ωB97X-D3(BJ) predicts that gaseous SiH3I (name: iodosilane) has a zero-point energy of 0.700 eV, a lowest harmonic wavenumber of 385 cm-1 and a highest harmonic wavenumber of 2287 cm-1.
ωB97X-D3(BJ) predicts that gaseous SnH(NMe2) (name: (dimethylamido)hydridotin) has a zero-point energy of 2.405 eV.
ωB97X-D3(BJ) gives gaseous SrMe⁻ (singlet, anion of: methylstrontium) a zero-point energy of 0.856 eV, a lowest harmonic wavenumber of 261 cm-1 and a highest harmonic wavenumber of 3005 cm-1.
ωB97X-D3(BJ) predicts that gaseous MoO2Cl2(NMe3)⁻ (doublet, anion of: dichlorodioxo(trimethylamine)molybdenum) has a zero-point energy of 3.619 eV.